First-principles data

We ran DFT (r2SCAN) on TlCr4VS8 in Cm, monoclinic and found that its C11 is 109 GPa, its C12 is 28.8 GPa, its C13 is 37.7 GPa, its C22 is 147 GPa, its C23 is 36.3 GPa and its C33 is 108 GPa.
When Mg3Fe4V6O24 in P-1 is calculated with r2SCAN+U, the C44 is 45.7 GPa, the C55 is 43.0 GPa, the C66 is 43.8 GPa, the C14 is -7.7 GPa, the C15 is -14.4 GPa and the C16 is 0.4 GPa.
When NiMn2O6 in C2/m is calculated with r2SCAN+U+rVV10, the C44 is 12.7 GPa, the C55 is 12.9 GPa, the C66 is 149 GPa, the C15 is 5.2 GPa, the C25 is -5.5 GPa and the C35 is -0.2 GPa.
When Hf4Ni4Si7 in I4/mmm, tetragonal is calculated with DFT (r2SCAN), the C11 is 353 GPa, the C12 is 117 GPa, the C13 is 92.3 GPa, the C33 is 338 GPa, the C44 is 93.1 GPa and the C66 is 129 GPa.